Relaxed structures from a DFT study of Te on Sb's site at the Ga core of the 90° Shockley partial in GaSb (F-43m)

They can include metastable forms and reference structures, such as a clean host or a free molecule. Learned potentials proposed many of the starting structures, and made any amorphous part.

The defect in the dipole's cell (Ga288Sb287Te, charge -1), relaxed in r2SCAN:
576
Lattice="21.2393 -21.3152 0.0118 23.7565 21.3152 -0.032 0 0 17.3492" pbc="T T T"
Sb 22.123 -18.205 0.034
Ga 24.592 -17.301 0.028
Sb 16.972 -14.642 0.021
Sb 24.488 -14.646 0.017
Ga 19.479 -13.753 0.023
Ga 26.951 -13.708 0.009
Sb 11.88 -11.103 0.027
Sb 19.443 -11.09 0.017
Sb 26.921 -11.069 0.002
Ga 21.951 -10.206 0.012
Sb 21.984 -7.547 0.011
Ga 16.984 -6.651 0.007
Ga 24.491 -6.653 0.003
Ga 31.925 -6.69 0.003
Ga 9.311 -6.633 0.025
Sb 9.197 -3.956 0.03
Sb 17.11 -3.989 0.001
Sb 24.612 -3.995 0.002
Sb 31.969 -4.044 -0.008
Ga 4.151 -3.108 0.034
Ga 19.661 -3.107 0.005
Sb 20.014 -0.46 0.009
Sb 41.408 -0.463 -0.015
Ga 22.531 0.459 -0.005
Sb 22.859 3.107 0
Sb 38.351 3.053 0.011
Sb 15.511 3.23 0.003
Ga 33.084 3.891 0.032
Ga 25.389 4.007 -0.001
Ga 40.843 4.01 0.005
Ga 17.995 4.053 0.002
Sb 33.1 6.59 0.005
Sb 18.063 6.687 0
Sb 25.505 6.666 0
Ga 28.031 7.54 0.004
Ga 35.628 7.514 -0.004
Ga 20.549 7.57 -0.004
Sb 20.571 10.217 -0.002
Sb 28.067 10.208 0.002
Ga 15.615 11.049 0.008
Ga 23.062 11.106 -0.003
Ga 30.586 11.092 0.01
Sb 15.59 13.68 0.034
Sb 23.024 13.759 -0.002
Sb 30.558 13.767 0
Ga 18.057 14.588 -0.02
Ga 25.517 14.651 -0.002
Sb 25.414 17.308 -0.002
Ga 20.41 18.186 -0.01
Ga 34.476 -3.264 0.121
Sb 3.805 -0.45 0.132
Ga 1.273 0.457 0.08
Ga 8.511 0.488 0.089
Ga 14.965 0.663 0.31
Sb 35.014 -0.683 0.558
Ga 12.708 0.668 1.391
Sb 37.597 -0.649 1.943
Sb 13.248 -3.872 2.042
Sb 11.862 3.149 2.033
Sb 30.627 -11.092 2.143
Ga 13.173 -6.57 2.106
Ga 15.877 -3.043 2.15
Sb 31.09 -0.482 2.107
Ga 26.289 0.452 2.115
Ga 7.019 4.07 2.146
Ga 14.281 4.142 2.138
Ga 9.415 7.599 2.101
Sb 18.385 -18.197 2.198
Ga 20.871 -17.295 2.2
Sb 20.749 -14.642 2.188
Sb 28.188 -14.61 2.161
Ga 15.652 -13.803 2.189
Ga 23.24 -13.753 2.183
Sb 15.65 -11.112 2.18
Sb 23.2 -11.098 2.176
Ga 33.127 -10.276 2.154
Ga 10.622 -10.174 2.198
Ga 18.173 -10.213 2.188
Ga 25.689 -10.196 2.174
Sb 33.114 -7.654 2.155
Sb 10.634 -7.473 2.192
Sb 18.212 -7.538 2.193
Sb 25.717 -7.546 2.17
Ga 35.596 -6.824 2.239
Ga 20.74 -6.659 2.182
Ga 28.213 -6.663 2.156
Sb 5.458 -3.973 2.21
Sb 20.867 -3.996 2.188
Sb 28.311 -4.009 2.155
Ga 38.008 -3.258 2.157
Ga 23.395 -3.093 2.169
Ga 30.811 -3.138 2.167
Sb 16.402 -0.425 2.242
Sb 23.73 -0.444 2.165
Ga 18.899 0.452 2.202
Ga 42.518 0.465 2.177
Sb 4.593 3.103 2.185
Sb 19.151 3.105 2.173
Sb 26.643 3.1 2.155
Ga 36.928 3.846 2.165
Ga 29.222 3.947 2.163
Ga 21.65 4.007 2.171
Sb 29.3 6.628 2.163
Sb 36.883 6.56 2.16
Sb 21.763 6.663 2.167
Sb 14.349 6.752 2.167
Ga 31.845 7.493 2.19
Ga 16.846 7.561 2.17
Ga 24.266 7.56 2.168
Sb 16.854 10.191 2.177
Sb 24.305 10.22 2.169
Sb 31.869 10.191 2.175
Ga 19.328 11.095 2.169
Ga 26.812 11.112 2.169
Sb 19.285 13.741 2.169
Sb 26.789 13.776 2.17
Ga 21.761 14.638 2.166
Ga 29.298 14.676 2.176
Sb 21.65 17.289 2.162
Ga 24.119 18.193 2.162
Sb 23.786 20.853 2.182
Sb 35.574 -4.204 2.302
Ga 7.963 -3.026 2.255
Ga 5.102 0.463 2.276
Sb 34.285 2.997 2.25
Sb 7.704 -0.359 2.445
Ga 33.581 0.41 2.463
Sb 12.664 -0.399 3.905
Ga 10.666 4.115 4.241
Ga 26.952 -13.759 4.345
Sb 19.443 -11.104 4.35
Sb 26.905 -11.115 4.338
Ga 14.391 -10.169 4.338
Ga 21.95 -10.217 4.345
Ga 29.387 -10.244 4.319
Sb 21.988 -7.558 4.343
Sb 29.383 -7.613 4.325
Sb 14.412 -7.472 4.316
Ga 31.881 -6.828 4.323
Ga 24.49 -6.655 4.336
Sb 31.887 -4.214 4.316
Sb 24.611 -4 4.331
Ga 27.118 -3.104 4.323
Ga 12.068 -2.992 4.252
Sb 27.417 -0.455 4.319
Sb 41.226 -0.466 4.279
Ga 29.94 0.394 4.317
Ga 38.641 0.432 4.265
Sb 15.437 3.104 4.282
Sb 22.87 3.104 4.334
Sb 38.308 3.085 4.327
Sb 8.203 3.233 4.339
Ga 17.927 3.988 4.335
Ga 25.402 4 4.326
Ga 40.829 3.992 4.324
Sb 18.037 6.64 4.337
Sb 10.658 6.74 4.251
Sb 25.518 6.666 4.329
Ga 20.526 7.542 4.336
Ga 35.628 7.495 4.339
Ga 13.131 7.605 4.333
Ga 28.045 7.552 4.325
Sb 13.12 10.223 4.332
Sb 20.557 10.195 4.336
Sb 28.089 10.227 4.329
Ga 23.046 11.096 4.337
Ga 30.613 11.131 4.337
Sb 23.007 13.751 4.337
Sb 30.621 13.822 4.335
Ga 18.046 14.614 4.346
Ga 25.498 14.641 4.334
Sb 25.384 17.297 4.333
Ga 20.398 18.198 4.326
Sb 22.122 -18.207 4.368
Ga 24.595 -17.304 4.367
Sb 16.964 -14.659 4.354
Sb 24.477 -14.655 4.352
Ga 19.473 -13.767 4.354
Sb 11.881 -11.116 4.36
Ga 16.957 -6.612 4.359
Ga 9.385 -6.514 4.37
Sb 39.197 -4.056 4.37
Sb 17.049 -3.938 4.373
Sb 9.411 -3.802 4.376
Ga 4.112 -3.117 4.365
Ga 19.624 -3.086 4.353
Sb 3.759 -0.457 4.369
Sb 19.977 -0.439 4.424
Ga 15.153 0.435 4.398
Ga 1.237 0.453 4.361
Ga 22.528 0.454 4.361
Sb 30.442 3.037 4.359
Ga 33.056 3.886 4.431
Sb 33.092 6.584 4.387
Ga 15.622 11.036 4.353
Sb 15.6 13.658 4.383
Ga 34.32 -3.293 4.454
Ga 8.807 0.676 4.718
Sb 33.848 -0.703 4.856
Ga 11.081 0.664 5.719
Sb 31.264 -0.657 6.349
Sb 11.827 3.15 6.381
Ga 9.425 7.577 6.441
Sb 18.347 -18.21 6.535
Ga 20.843 -17.315 6.532
Sb 20.731 -14.657 6.528
Sb 28.185 -14.61 6.526
Ga 15.697 -13.754 6.524
Ga 23.225 -13.769 6.523
Sb 15.671 -11.08 6.504
Sb 23.185 -11.112 6.517
Sb 30.629 -11.105 6.483
Ga 10.623 -10.182 6.53
Ga 18.191 -10.202 6.516
Ga 25.674 -10.215 6.505
Ga 33.116 -10.249 6.511
Sb 25.696 -7.566 6.507
Sb 33.103 -7.63 6.516
Sb 10.634 -7.483 6.532
Sb 18.228 -7.538 6.509
Ga 20.752 -6.659 6.51
Ga 28.191 -6.699 6.497
Ga 13.167 -6.563 6.505
Sb 28.26 -4.055 6.498
Sb 5.429 -4.011 6.518
Sb 20.879 -4.002 6.505
Sb 13.219 -3.87 6.499
Ga 30.749 -3.239 6.466
Ga 7.919 -3.054 6.52
Ga 23.407 -3.1 6.502
Ga 37.934 -3.141 6.521
Sb 23.743 -0.452 6.513
Sb 37.637 -0.483 6.508
Ga 42.445 0.443 6.485
Ga 26.256 0.465 6.495
Sb 4.591 3.114 6.523
Sb 19.126 3.092 6.508
Sb 26.623 3.111 6.503
Ga 14.311 4.017 6.468
Ga 21.64 3.989 6.499
Ga 29.181 3.992 6.495
Ga 37.03 3.972 6.537
Ga 7.032 4.074 6.532
Sb 36.947 6.645 6.508
Sb 14.334 6.663 6.483
Sb 21.758 6.651 6.501
Sb 29.283 6.659 6.504
Ga 16.822 7.532 6.506
Ga 24.265 7.544 6.498
Ga 31.823 7.529 6.531
Sb 16.845 10.171 6.522
Sb 24.301 10.204 6.5
Sb 31.861 10.213 6.514
Ga 19.322 11.081 6.505
Ga 26.808 11.09 6.499
Sb 19.283 13.729 6.51
Sb 26.775 13.753 6.497
Ga 21.754 14.65 6.503
Ga 29.279 14.644 6.496
Sb 21.646 17.306 6.503
Ga 24.118 18.207 6.501
Sb 23.777 20.867 6.496
Ga 35.591 -6.798 6.552
Sb 35.547 -4.179 6.592
Ga 15.811 -3.006 6.563
Sb 7.339 -0.437 6.616
Ga 4.861 0.454 6.57
Ga 18.674 0.453 6.586
Sb 34.503 3.063 6.59
Sb 16.069 -0.347 6.743
Ga 35.146 0.472 6.795
Sb 11.073 -0.414 8.215
Ga 30.081 0.429 8.544
Sb 14.444 -7.523 8.65
Ga 11.708 -3.008 8.563
Sb 27.504 -0.456 8.622
Sb 30.461 3.076 8.642
Ga 10.684 4.097 8.564
Sb 10.649 6.72 8.608
Ga 13.133 7.567 8.646
Sb 22.111 -18.212 8.701
Ga 24.581 -17.311 8.695
Sb 16.964 -14.65 8.699
Sb 24.479 -14.657 8.69
Ga 19.471 -13.759 8.699
Ga 26.942 -13.724 8.68
Sb 11.88 -11.111 8.703
Sb 19.439 -11.094 8.692
Sb 26.905 -11.088 8.676
Ga 14.401 -10.203 8.679
Ga 21.947 -10.209 8.687
Ga 29.395 -10.228 8.651
Sb 29.399 -7.593 8.666
Sb 21.98 -7.549 8.686
Ga 31.886 -6.75 8.682
Ga 24.487 -6.655 8.679
Ga 9.301 -6.629 8.698
Ga 16.981 -6.65 8.682
Sb 31.904 -4.124 8.666
Sb 39.175 -4.051 8.682
Sb 9.213 -3.963 8.7
Sb 17.105 -3.988 8.675
Sb 24.606 -3.996 8.679
Ga 4.145 -3.107 8.698
Ga 19.657 -3.108 8.679
Ga 27.117 -3.098 8.669
Sb 20.01 -0.461 8.677
Sb 41.313 -0.466 8.692
Ga 1.238 0.447 8.72
Ga 38.773 0.37 8.747
Ga 22.526 0.455 8.664
Sb 38.333 3.037 8.693
Sb 8.268 3.112 8.664
Sb 22.857 3.103 8.673
Sb 15.521 3.239 8.676
Ga 33.068 3.888 8.719
Ga 25.387 4.003 8.671
Ga 40.82 3.999 8.684
Ga 18.001 4.061 8.676
Sb 33.096 6.586 8.688
Sb 18.069 6.692 8.676
Sb 25.503 6.662 8.673
Ga 28.029 7.539 8.677
Ga 35.629 7.502 8.68
Ga 20.554 7.572 8.67
Sb 13.125 10.191 8.651
Sb 20.573 10.219 8.673
Sb 28.064 10.205 8.675
Ga 15.612 11.056 8.686
Ga 23.062 11.11 8.667
Ga 30.582 11.086 8.686
Sb 15.578 13.686 8.717
Sb 23.021 13.764 8.666
Sb 30.555 13.758 8.674
Ga 18.035 14.621 8.67
Ga 25.513 14.653 8.666
Sb 25.409 17.309 8.663
Ga 20.384 18.194 8.672
Ga 34.373 -3.291 8.771
Sb 3.778 -0.452 8.779
Ga 8.604 0.437 8.751
Ga 14.953 0.682 9.019
Sb 34.743 -0.723 9.077
Ga 12.664 0.673 10.01
Sb 13.228 -3.864 10.685
Sb 11.88 3.16 10.7
Sb 28.187 -14.618 10.831
Sb 30.627 -11.097 10.817
Ga 33.128 -10.28 10.831
Ga 25.683 -10.201 10.848
Sb 33.114 -7.66 10.832
Sb 25.709 -7.552 10.846
Ga 28.204 -6.673 10.834
Ga 13.17 -6.555 10.777
Sb 28.298 -4.021 10.836
Ga 30.796 -3.157 10.841
Ga 23.391 -3.094 10.847
Ga 37.984 -3.104 10.85
Ga 15.858 -3.047 10.821
Sb 31.059 -0.499 10.796
Sb 37.4 -0.528 10.823
Sb 23.71 -0.444 10.844
Ga 26.26 0.455 10.795
Ga 42.536 0.455 10.839
Sb 19.154 3.103 10.846
Sb 26.636 3.102 10.832
Ga 21.651 4.004 10.845
Ga 29.212 3.961 10.837
Ga 7.019 4.061 10.793
Ga 14.29 4.157 10.806
Sb 36.885 6.547 10.845
Sb 29.296 6.638 10.84
Sb 21.765 6.66 10.84
Sb 14.355 6.765 10.84
Ga 9.414 7.594 10.771
Ga 16.851 7.57 10.845
Ga 24.266 7.561 10.841
Sb 24.305 10.22 10.84
Ga 19.33 11.102 10.84
Ga 26.811 11.112 10.841
Sb 19.286 13.747 10.838
Sb 26.785 13.775 10.839
Ga 21.763 14.641 10.836
Ga 29.293 14.675 10.844
Sb 21.654 17.288 10.828
Ga 24.121 18.192 10.829
Sb 23.799 20.851 10.843
Sb 18.378 -18.206 10.872
Ga 20.861 -17.301 10.87
Sb 20.747 -14.646 10.863
Ga 15.65 -13.806 10.87
Ga 23.236 -13.758 10.855
Sb 15.648 -11.113 10.857
Sb 23.196 -11.102 10.851
Ga 10.622 -10.174 10.873
Ga 18.171 -10.213 10.863
Sb 10.634 -7.473 10.86
Sb 18.21 -7.539 10.867
Ga 35.583 -6.78 10.911
Ga 20.738 -6.66 10.858
Sb 35.573 -4.159 10.947
Sb 5.452 -3.975 10.876
Sb 20.864 -3.997 10.862
Ga 7.956 -3.031 10.907
Sb 16.415 -0.432 10.915
Ga 18.907 0.449 10.878
Ga 5.076 0.46 10.93
Sb 34.3 2.979 10.92
Sb 4.588 3.101 10.852
Ga 36.954 3.829 10.865
Ga 31.846 7.49 10.872
Sb 16.856 10.2 10.852
Sb 31.869 10.189 10.852
Sb 7.664 -0.366 11.076
Ga 33.547 0.403 11.115
Sb 12.685 -0.389 12.54
Ga 38.853 0.413 12.841
Ga 12.063 -2.978 12.9
Sb 15.443 3.106 12.947
Ga 10.673 4.118 12.896
Sb 10.66 6.743 12.925
Sb 22.121 -18.207 13.038
Ga 24.592 -17.304 13.032
Sb 16.977 -14.654 13.03
Sb 24.478 -14.654 13.025
Ga 19.48 -13.76 13.029
Ga 26.952 -13.758 13.012
Sb 11.88 -11.116 13.035
Sb 19.448 -11.099 13.025
Sb 26.906 -11.114 13.011
Ga 14.389 -10.166 13.014
Ga 21.953 -10.213 13.02
Ga 29.389 -10.244 12.992
Sb 21.988 -7.556 13.019
Sb 29.385 -7.614 13.001
Sb 14.409 -7.467 12.986
Ga 31.884 -6.828 12.995
Ga 24.49 -6.654 13.014
Ga 16.957 -6.614 13.034
Ga 9.384 -6.513 13.035
Sb 31.893 -4.215 12.989
Sb 24.609 -4 13.01
Sb 39.212 -4.039 13.004
Sb 17.048 -3.942 13.039
Sb 9.408 -3.798 13.034
Ga 4.114 -3.119 13.033
Ga 19.622 -3.087 13.028
Ga 27.115 -3.108 13.004
Sb 3.771 -0.457 13.041
Sb 27.389 -0.456 12.995
Sb 41.384 -0.465 13.013
Ga 29.889 0.421 12.952
Ga 1.256 0.456 13.025
Ga 22.523 0.457 13.044
Sb 30.438 3.047 13.026
Sb 22.869 3.106 13.011
Sb 38.343 3.057 13.021
Sb 8.199 3.247 13.002
Ga 17.932 3.989 13.007
Ga 25.399 4.006 13.002
Ga 40.835 4 13.002
Sb 18.04 6.641 13.01
Sb 25.516 6.67 13.004
Ga 20.529 7.54 13.007
Ga 35.63 7.494 13.015
Ga 13.134 7.609 13.008
Ga 28.042 7.559 13.002
Sb 13.123 10.228 13.01
Sb 20.56 10.192 13.004
Sb 28.088 10.233 13.005
Ga 15.622 11.054 13.025
Ga 23.049 11.095 13.009
Ga 30.612 11.135 13.01
Sb 15.603 13.679 13.044
Sb 23.012 13.749 13.006
Sb 30.618 13.826 13.005
Ga 18.053 14.632 13.009
Ga 25.502 14.64 13.006
Sb 25.388 17.296 13.003
Ga 20.426 18.196 13.003
Ga 34.326 -3.3 13.119
Sb 19.978 -0.441 13.103
Ga 15.165 0.439 13.062
Ga 33.07 3.861 13.101
Sb 33.096 6.569 13.066
Ga 8.724 0.674 13.343
Sb 33.926 -0.698 13.559
Ga 11.036 0.745 14.242
Sb 31.261 -0.633 14.94
Sb 13.228 -3.86 15.147
Ga 30.768 -3.216 15.132
Sb 37.779 -0.473 15.081
Sb 11.826 3.162 15.057
Ga 14.321 4.012 15.134
Ga 9.429 7.583 15.114
Sb 18.369 -18.206 15.211
Ga 20.858 -17.306 15.21
Sb 20.743 -14.649 15.203
Sb 28.186 -14.597 15.198
Ga 15.701 -13.752 15.193
Ga 23.235 -13.762 15.197
Sb 15.673 -11.078 15.177
Sb 23.193 -11.105 15.192
Sb 30.636 -11.096 15.158
Ga 10.623 -10.18 15.202
Ga 18.193 -10.201 15.19
Ga 25.681 -10.209 15.179
Ga 33.123 -10.237 15.188
Sb 25.705 -7.56 15.182
Sb 33.116 -7.613 15.19
Sb 10.632 -7.479 15.201
Sb 18.229 -7.538 15.184
Ga 35.607 -6.783 15.223
Ga 20.753 -6.659 15.186
Ga 28.2 -6.691 15.172
Ga 13.165 -6.564 15.178
Sb 5.426 -4.008 15.194
Sb 20.879 -4.002 15.18
Sb 28.278 -4.048 15.173
Ga 7.922 -3.068 15.179
Ga 23.405 -3.099 15.18
Ga 37.983 -3.139 15.167
Ga 15.827 -3.011 15.234
Sb 23.741 -0.451 15.193
Ga 26.249 0.474 15.174
Ga 42.587 0.464 15.167
Sb 4.586 3.119 15.196
Sb 19.127 3.095 15.183
Sb 26.623 3.118 15.178
Ga 21.641 3.993 15.176
Ga 29.182 3.995 15.168
Ga 37.05 3.976 15.194
Ga 7.023 4.087 15.192
Sb 36.95 6.647 15.184
Sb 14.333 6.659 15.157
Sb 21.758 6.654 15.177
Sb 29.284 6.662 15.178
Ga 16.822 7.532 15.176
Ga 24.265 7.547 15.174
Ga 31.824 7.53 15.2
Sb 16.845 10.172 15.189
Sb 24.302 10.207 15.176
Sb 31.861 10.216 15.185
Ga 19.326 11.074 15.172
Ga 26.809 11.094 15.176
Sb 19.296 13.719 15.164
Sb 26.776 13.756 15.174
Ga 21.767 14.64 15.179
Ga 29.282 14.646 15.17
Sb 21.667 17.292 15.175
Ga 24.136 18.202 15.179
Sb 23.871 20.869 15.195
Sb 35.584 -4.157 15.257
Sb 7.341 -0.446 15.286
Ga 4.854 0.46 15.254
Ga 18.686 0.456 15.264
Sb 34.531 3.034 15.269
Sb 16.082 -0.354 15.401
Ga 35.32 0.462 15.477
Te 11.052 -0.427 16.876
Ga 30.118 0.426 17.193
Ga 10.689 4.102 17.243
Ga 14.403 -10.202 17.35
Ga 29.414 -10.2 17.326
Sb 29.432 -7.557 17.339
Sb 14.446 -7.521 17.322
Sb 39.212 -4.089 17.319
Ga 11.73 -3.126 17.254
Ga 27.124 -3.094 17.337
Sb 27.527 -0.454 17.278
Ga 38.912 0.419 17.265
Sb 30.475 3.074 17.306
Sb 8.259 3.153 17.339
Sb 10.649 6.726 17.285
Ga 13.136 7.565 17.322
Sb 13.127 10.19 17.326
